Computed values

AgCuIn2S4 (I-42m) by PET-MAD-S 1.6 (machine-learned potential) -> C44 26.02 GPa, Poisson's ratio (Voigt–Reuss–Hill average) 0.370, aggregate compressional wave velocity VP 4.260 km s⁻¹, speed of sound (shear waves, polycrystal) 1.934 km s⁻¹, elastic-constant Debye temperature TD 228.9 K
BaLaPSe (R3m, rhombohedral), fixed SrLaPSe cell by r²SCAN -> hole effective mass mh* harmonically averaged over directions 0.669 m_0